Computed values

C2Re2Sc (P-3m1, trigonal), along: 0 0 1 by r2SCAN meta-GGA -> theoretical tensile strength along c 55.3 GPa, critical strain at the ideal tensile strength 16 %